larnite (calcium orthosilicate)
functional: DFT (r2SCAN)
depth of the hole polaron level: 2.79 eV
stabilisation energy of the self-trapped hole relative to the delocalised hole: 1.174 eV

Zn2TiO4 (Pnma), (011) surface
functional: DFT (r2SCAN)
surface energy γ: 0.75 J/m^2

Nb2Fe3Ir (P63/mmc), no spin
functional: DFT (r2SCAN)
atomic volume: 13.3 Å³/atom

Y3Al5O12 garnet
functional: derived from HSE06, and from the study of self-trapping (r2SCAN, with the carrier's self-interaction removed), with any spin-orbit correction
computed band gap (including any spin-orbit correction) minus the self-trapped hole level depth: 4.21 eV

CoPt3Si4 (No. 11), treated as non-magnetic
functional: DFT (r2SCAN)
formation energy from the elements: -0.64 eV/atom

Gd3Y5O12 (No. 1), N interstitial (N_i)
functional: DFT (r2SCAN)
net cell magnetic moment change ΔM for one added N atom: -1 μB

Mg3Nb6O11 (P-3m1)
functional: DFT (PBEsol)
formation energy from the elements: -2.51 eV/atom

C5H7ON3S·3H2O (P-1), Ga on C's site
functional: the study of a defect (r2SCAN+rVV10, against HSE06's band edges)
E_form (mid-gap Fermi level, growth conditions favoring the defect): 2.65 eV

Sc15OsMo8O48(20-1) surface (No. 42)
functional: DFT (r2SCAN)
remark: may be polar
surface energy γ: 0.85 J/m^2

Hf3Cr2Ga6 (No. 59)
functional: DFT (r2SCAN)
magnetic moment per atom: 0.00 Bohr magnetons per atom

monoclinic Sr2ScSbO6
functional: r2SCAN+rVV10
shear modulus μ: 89 GPa
Young's modulus of elasticity: 226 GPa

Y6Co2Hg (Immm), (101) surface
functional: DFT (r2SCAN)
surface energy γ: 1.12 J/m^2

Cu2CdSiTe2S2 (C2)
functional: r2SCAN+rVV10
mass per unit volume: 5.32 g/cm³
E_compound − E_competing phases: 52 meV atom⁻¹
crystal binding energy relative to isolated atoms: 3.58 eV/atom

CaY2O (No. 166)
functional: DFT (r2SCAN)
magnetic moment per atom: 0.00 Bohr magnetons per atom

Ag7Ga (No. 123)
functional: DFT (r2SCAN)
formation energy from the elements: 0.01 eV/atom

GaAlSb2 (R3m), temperature: 300, carriers: holes, doping: 19
functional: DFT (r2SCAN)
hole drift mobility along the second-best axis at T = 300 K from AMSET: 715 cm2/V·s
ratio of POP to total scattering rate for holes in the pristine crystal at T = 300 K: 76 %
hole POP scattering rate at 300 K (undoped crystal): 6.0 per ps
μp from AMSET at 300 K and 10¹⁹ holes/cm³: 318 cm2/V·s
σ (p = 10¹⁹ cm⁻³, 300 K, AMSET): 510 S/cm
(S²σ)_max for hole doping along the highest-PF axis (AMSET, T = 300 K): 34.5 μW/(cm K²)